With r2SCAN meta-GGA, we obtain for TaW₃Mo₂N₆ (No. 156) (+0.8% biaxial strain in the (0001) plane) a strain perpendicular to the (0001) plane of -0.548 %.
With DFT (PBEsol), we obtain for a two-dimensional crystal of MoWS₄ a mean nearest-neighbour distance of 2.394 angstrom, a z_max − z_min of the atomic positions of 3.126 angstrom, a cell parameter a of 3.144 angstrom, a cell parameter along the b axis of 5.446 angstrom and a ⟨dNN⟩ (W site, 6-fold coordination) of 2.395 angstrom.
With DFT (PBEsol), we obtain for WMoGe₂Si₂ (No. 123) (remark: without LO-TO splitting) a top zone-centre optical mode of 420 cm⁻¹.
Calculations on CoNiSi₂ (No. 26) with PET-OMAD-S (machine-learned potential) yield a cell volume per atom of 11.6 Å^3/atom.